DFT results

crystal & symmetry & case & theory & energy of the defect's acceptor level (E_VBM = 0) [eV] & depth of the defect's deepest level from the nearer band edge [eV] \\
\hline
KLuS2 & R-3m, No. 166 & P_S & r²SCAN+rVV10, against HSE06's band edges & 1.36 & 1.36 \\
La2O2Te & I4/mmm & Sr on La's site & a hydrogen-like model (on r²SCAN's band mass) & 0.02 & 0.02 \\